With r2SCAN+rVV10, we obtain for hexagonal Mn2SbI (space group P-6m2, No. 187) a density of 5.83 g cm⁻³ and a cohesive energy Ec of 3.04 eV/atom.